DFT results

[optB88-vdW] Tl2BaSe2 (R-3m): mass per unit volume = 6.78 g/cm³
[derived from HSE06 and from r2SCAN's bands with HSE06's correction to the gap (with spin-orbit coupling)] HgBeGeSe4 (I-4): bandgap calculated with spin–orbit coupling (SOC) = 1.63 eV
[PBEsol] Na₂HfF₆ (sodium hexafluorohafnate(IV)) (P3̄1m): mass per unit volume = 4.46 g/cm³
[HSE06] RbMgPO₄ (magnesium rubidium phosphate) (Pna2₁): calculated band-gap energy = 6.42 eV